We ran DD-RSH-CAM on P on Bi's site in rhombohedral Bi2Te3 (R-3m) and found that its distance between P and its nearest neighbor Te in the 0 charge state is 2.57 Å and its magnitude of the P displacement from its lattice site for defect charge 0 is 0.29 Å.

When P_i in Bi3SbTe6 (R-3m, #166) (ordered alloy) is calculated with r2SCAN+rVV10, the distance between P and its nearest neighbor Te in the +3 charge state is 2.53 Å, the distance between P and its nearest neighbor Te in the +1 charge state is 2.42 Å and the distance between P and its nearest neighbor Te in the -1 charge state is 2.43 Å.